Computed values

bare W(110) versus amorphous Si3N4 with 4.3 NH2 and 4.3 NH per nm², initial uptake of HfCl4 after the inhibitor 1,2,4-triazole (100 Pa; a full layer wherever it stays), precursor at 10 Pa / transition-state theory on optB88-vdW//r2SCAN+rVV10 (no better than guessing on published processes) (remark: r2SCAN+rVV10 missed its lab check on sticking probabilities; first steps on ideal surfaces, not a film's selectivity; one patch of a glass that a learned potential made; the limits are for a further step that takes 1 s or no time; the slab has a lower form; this approach missed its lab check on selectivity; uptake on Si3N4 may be too high; uptake on W(110) may be too high) / lower limit of log10 of the uptake-rate ratio W(110)/Si3N4 at 350 °C: 6.0 / upper bound of log_10(r_W(110)/r_Si3N4), r = uptake rate, at 350 °C: 8.2